## InBNP in Cm, (010) surface, 7.5 Å film
r²SCAN+D3(BJ) results
ionization potential (IP): 4.78 eV